Calculated properties

We ran r²SCAN on r²SCAN+rVV10 geometries on a surface Ti atom (bonded to 5 N, and to N of the adsorbate; 0.1 Å below the adsorbate-free surface's top heavy atom) beside intact adsorbed N2 on bare (100) face of TiN (at a coverage of 0.86/nm²) and found that its ground-state Bader charge of Ti is 1.82 e and its net Bader charge of the core-ionized titanium atom, core-hole charge included is 1.45 e.